First-principles data

compound & symmetry & functional & product of resistivity and electron mean free path along the c direction [10⁻¹⁶ Ω m²] \\
\hline
HfTa3P2 & I4mm & r2SCAN & 12.24 \\